Computed values

V_O–Cl complex near the a-ZrO2/a-Al2O3 interface, 0.1 Å into the amorphous Al2O3 from interface 1 / DFT-HSE06 (remark: one site in one model) / net spin polarization N↑ − N↓ in charge state -1: 0.00 μ_B / distance from the Cl atom to its nearest bonded neighbor, Al, in the -1 charge state: 2.229 Å / intrinsic atomic orbital charge, Cl atom, q = -1: -0.16 e
N on O's site near the interface of amorphous Al2O3 on amorphous InGa3Zn2O8, 2.5 Å into the amorphous InGa3Zn2O8 from interface 1, at a site bonded to 2 Ga + 2 Zn / DFT-HSE06 (remark: one site in one model) / net spin polarization N↑ − N↓ in charge state +1: 0.00 μ_B / distance from the N atom to its nearest bonded neighbor, O, in the +1 charge state: 1.456 Å / intrinsic atomic orbital charge, N atom, q = +1: -0.65 e
aluminum replacing a dangling-bond carbon atom back-bonded to three silicon atoms close to the interface of SiO2 with the polar surfaces of 4H-SiC, 0.9 Å into the 4H-SiC from interface 2, the C face, (000-1), of 4H-SiC against SiO2 / DFT-HSE06 (remark: one site in one model; its depth differs with its charge) / net spin polarization N↑ − N↓ in charge state +2: 0.00 μ_B / distance from the Al atom to its nearest bonded neighbor, O, in the +2 charge state: 2.013 Å / intrinsic atomic orbital charge, Al atom, q = +2: 0.48 e
O_i near the a-Al2O3/bixbyite In2O3(001) interface, 2.7 Å into the amorphous Al2O3 from interface 2, bonded to 1 Al + 1 In + 1 O at charge +2, bonded to 3 Al at charge -2 / DFT-HSE06 (remark: one site in one model; its depth differs with its charge) / net spin polarization N↑ − N↓ in charge state +2: 0.00 μ_B / length of the shortest bond formed by the O atom, with O, in the +2 charge state: 1.451 Å / intrinsic atomic orbital charge, O atom, q = +2: -0.43 e
S on Si's site with added H near the interface of SiO2 on Si0.75Ge0.25(001) strained to Si, 3.9 Å into the Si0.75Ge0.25 from interface 1 / DFT-HSE06 (remark: one site in one model) / net spin polarization N↑ − N↓ in charge state -1: 0.00 μ_B
lithium interstitial close to the SiO2/Si3N4 interface, 3.2 Å into the amorphous SiO2 from interface 2, bonded to 3 O at charge +1 / DFT-HSE06 (remark: one site in one model) / net spin polarization N↑ − N↓ in charge state +1: 0.00 μ_B / distance from the Li atom to its nearest bonded neighbor, O, in the +1 charge state: 1.977 Å / intrinsic atomic orbital charge, Li atom, q = +1: 0.83 e
O-site N with added H close to the a-Al2O3/a-InGaZn4O7 interface, 2.2 Å into the amorphous InGaZn4O7 from interface 1 / DFT-HSE06 (remark: one site in one model; the passivant doesn't stay bonded at the defect; its depth differs with its charge) / net spin polarization N↑ − N↓ in charge state +1: 1 μ_B / highest Hirshfeld atomic spin density, on N, q = +1: 0.70 μ_B
interstitial H near the interface of amorphous Al2O3 on ZnO(11-20), 1.9 Å into the amorphous Al2O3 from interface 1, bonded to 1 O at charge +1, bonded to 1 Al at charge -1 / DFT-HSE06 (remark: one site in one model) / net spin polarization N↑ − N↓ in charge state +1: 0.00 μ_B / distance from the H atom to its nearest bonded neighbor, O, in the +1 charge state: 0.989 Å / intrinsic atomic orbital charge, H atom, q = +1: 0.39 e